Mn3CoFe6Ni6 in I4mm by HSE03 → computed band gap 0.00 eV